LaNiSn2 [Cmcm, no. 63] was studied in r2SCAN meta-GGA, where its single-axis rms displacement u_rms (La, 0 K) equals 0.037 angstrom, its single-axis rms displacement u_rms (Ni, 0 K) equals 0.045 angstrom and its single-axis rms displacement u_rms (Sn, 0 K) equals 0.038 angstrom. Within r2SCAN + spin-orbit coupling, D022 TaAl3 (remark: The undoped crystal's own electrons and holes change the coefficient by 10 μV/K or more up to 10²¹ per cm³ at 300 K, up to 10²¹ at 600 K and up to 10²¹ at 900 K, and the second set's often at heavier doping and lower temperature too. Those values, of which some even have their sign reversed, hang on the overlap, and on giving electrons and holes the same relaxation time. HSE06 gives these bands no gap) is found to have a 300 K intrinsic carrier concentration of 3.4e+20 cm^-3, a 600 K intrinsic carrier concentration of 4.5e+20 cm^-3 and a 900 K intrinsic carrier concentration of 5.7e+20 cm^-3. Within r2SCAN+rVV10, BaAl2Se2S2 [Cccm, no. 66] (at 600 kelvin) is found to have a median v_g of heat-carrying phonons along the κ_max direction of 1.6 km/s and a median phonon scattering time for heat-carrying modes in the direction of best heat conduction of 3.9 ps. Within r2SCAN+rVV10 and r2SCAN, ZnIn2S4 [R3m] is found to have an effective LO phonon energy ħω_LO of 32 meV. Hf3Cu4Si2 [P-62m, no. 189] was studied in r2SCAN meta-GGA, where its single-axis rms displacement u_rms (Hf, 0 K) equals 0.030 angstrom, its single-axis rms displacement u_rms (Cu, 0 K) equals 0.041 angstrom and its single-axis rms displacement u_rms (Si, 0 K) equals 0.044 angstrom. Rh2O3(II)-type Fe2O3 (at 600 kelvin) was studied in r2SCAN+U, where its frequency ω at which the normalized cumulative κ_L reaches 50% equals 88 cm⁻¹ and its frequency ω at which the normalized cumulative κ_L reaches 90% equals 239 cm⁻¹. Within HSE06 + spin-orbit coupling, n-type conduction in Ag2SnSe2S [Cmc21, no. 36] is found to have a thermoelectric power at 900 K and a carrier density of 1e+18 cm⁻³ of -359 μV K⁻¹, a thermoelectric power at 900 K and a carrier density of 1e+19 cm⁻³ of -194 μV K⁻¹ and a thermoelectric power at 900 K and a carrier density of 1e+20 cm⁻³ of -70 μV K⁻¹. Within r2SCAN meta-GGA, Ba3Cu2O4F2 [I4/mmm, no. 139] (at 300 kelvin) is found to have a κ_L along a in a single 100 nm grain of 3.9 W m⁻¹ K⁻¹, an intragranular κ_lat along the b axis (grain size 100 nm) of 3.9 W m⁻¹ K⁻¹ and a κ_L along c in a single 100 nm grain of 1.1 W m⁻¹ K⁻¹. Mobile holes (h⁺) in loellingite FeAs2 was studied in r2SCAN + spin-orbit coupling (remark: The undoped crystal's own electrons and holes change the coefficient by 10 μV/K or more up to 10¹⁹ per cm³ at 600 K and up to 10²⁰ at 900 K, and the second set's often at heavier doping and lower temperature too. Those values, of which some even have their sign reversed, hang on the gap, and on giving electrons and holes the same relaxation time. r2SCAN usually makes a gap too narrow. HSE06 gives these bands a gap of 1.29 eV), where its thermoelectric power at 900 K and a carrier density of 1e+18 cm⁻³ equals -102 μV K⁻¹, its thermoelectric power at 900 K and a carrier density of 1e+19 cm⁻³ equals -71 μV K⁻¹, its thermoelectric power at 900 K and a carrier density of 1e+20 cm⁻³ equals 205 μV K⁻¹ and its thermoelectric power at 900 K and a carrier density of 1e+21 cm⁻³ equals 278 μV K⁻¹. Within r2SCAN+rVV10, BaSeS2 [P-421m] is found to have a volume of 25 Å3/atom. Within r2SCAN meta-GGA, Ga4SbAs3 [P-43m] is found to have a constant-volume temperature coefficient of the bandgap at 300 K of -0.22 meV/K, a fixed-lattice el-ph contribution to ΔE_g(ZPR) of -29 meV and an electron-phonon renormalization of the band gap at 300 K (fixed lattice) of -76 meV. Within r2SCAN+U, MnSnF6 [R-3, no. 148] is found to have a highest lattice vibrational frequency of 630 cm⁻¹, a frequency of the uppermost LO branch as q → 0 of 630 cm⁻¹, an average phonon frequency of 272 cm⁻¹, a Debye characteristic temperature from the first moment of the phonon spectrum of 522 K, a maximum phonon gap width Δω_max of 117 cm⁻¹ and a zero-point vibrational energy (ZPVE) of 50.6 meV/atom.